| Compound | Symmetry | Method | Remark | ΔH_mix relative to LaTe (Fm-3m) and LaS (Fm-3m) [meV/atom] |
|---|---|---|---|---|
| tetragonal La3 S2 Te1 | I4/mmm, No. 139 | WC | doubtful: the cell and its end members may not have kept one structure | 100.8 |